[HSE] Ir3PtGa4 [P4/mmm]: DOS within ~0.2 eV of E_F = 0.156 states/eV per atom
[HSE] SrPd2As2 [I4/mmm]: DOS within ~0.2 eV of E_F = 0.308 states/eV per atom
[LAK] β-Sn, under biaxial strain of +1.6% in the (100) plane, other dimensions fixed: DOS within ~0.2 eV of E_F = 0.496 states/eV per atom, Fermi velocity averaged over the Fermi surface = 12.18 10⁵ m/s, energy relative to the unstrained structure = 4.284 meV per atom, ⟨σ_∥⟩ (tension positive) = 1.337 GPa
[DFT-LDA] HfZrZnIn [I4/mmm], at 15 GPa: DOS within ~0.2 eV of E_F = 0.662 states/eV per atom
[GGA-PBEsol] Sc2O [P63mc], on the lattice of Sc2N: DOS within ~0.2 eV of E_F = 0.848 states/eV per atom, intraband plasma frequency ω_p (isotropic average) = 2.518 eV, in-plane Drude plasma frequency = 2.505 eV, bare c-axis plasma frequency ω_p,c = 2.542 eV, ⟨ρλ⟩ (orientational average) = 15.89 10⁻¹⁶ Ω m², bulk resistivity × MFP, basal plane = 16.02 10⁻¹⁶ Ω m²
[LDA (VWN)] Cu2In [R3m], on the lattice of Ag2In: DOS within ~0.2 eV of E_F = 0.382 states/eV per atom
[DFT-LDA] LaNiGe2Si [I4mm]: DOS within ~0.2 eV of E_F = 0.252 states/eV per atom
[rev-vdW-DF2] InCuSe2 [R-3m]: DOS within ~0.2 eV of E_F = 0.125 states/eV per atom, elastic constant C11 = 56.72 GPa, elastic constant C12 = 25.68 GPa, elastic constant C13 = 35.76 GPa, elastic constant C33 = 165.5 GPa, elastic constant C44 = 0.73 GPa
[GGA-PBEsol] Ba2Mg3Al [R-3m]: DOS within ~0.2 eV of E_F = 0.836 states/eV per atom, shear modulus (VRH average) = 16.55 GPa, E_Hill = 41.39 GPa, elastic constant C11 = 50.13 GPa, elastic constant C12 = 18.34 GPa, elastic constant C13 = 15.78 GPa
[GGA-PBEsol] Au3Ag2 [C2/m], (001) biaxial strain, ε = -1.2%: DOS within ~0.2 eV of E_F = 0.273 states/eV per atom, energy relative to the unstrained structure = 1.948 meV per atom, ⟨σ_∥⟩ (tension positive) = -1.483 GPa
[rSCAN] SrZrPd2 [P4/mmm], (001) biaxial strain, ε = -1.5%: DOS within ~0.2 eV of E_F = 0.631 states/eV per atom, Fermi velocity averaged over the Fermi surface = 4.285 10⁵ m/s
[GGA-PBEsol] Ga3AlN3As [Cm]: DOS within ~0.2 eV of E_F = 0.062 states/eV per atom